First-principles data

ZrNb (space group P21/m) | PBE | average DOS within approximately ±0.2 eV of the Fermi level 1.449 states/eV per atom